Within r²SCAN+rVV10, quasi-harmonic to first order, BeS$_{4}$Zn$_{3}$ (I$\bar{4}$2m) is found to have a mean linear thermal expansion at 300 K by r2SCAN of 6.9 10⁻⁶/K, a mean linear thermal expansion from 300 to 1000 K by r2SCAN of 8.1 10⁻⁶/K, a mean Grüneisen parameter at 300 K by r2SCAN of 0.87 and a thermal pressure coefficient at 300 K by r2SCAN of 1.72 MPa/K.
Within r2SCAN, BaS$_{3}$V (021) (Cmc2$_{1}$) is found to have a surface energy of 0.6 J/m2.